Calculated properties

Pt2SbSc5 (I4/mcm) was studied in r²SCAN, where its color coordinate L* equals 70, its a* equals 9, its b* value equals 5 and its CIELAB chroma C* equals 11.